Computed values

PdRhNi2AsP in P4mm by HSE06 => calculated bandgap energy 0.00 eV
Bi4CdK4Sr3 in I-42m, tetragonal by r²SCAN => calculated bandgap energy 0.78 eV
Mg2Cd3STe4 in Cm, (010) surface, 9.0 Å film by WC => calculated bandgap energy 1.82 eV
AuPdSb2 in P-3m1, trigonal, (10-10) surface plane, 11.1 Å film by r²SCAN => calculated bandgap energy 0.00 eV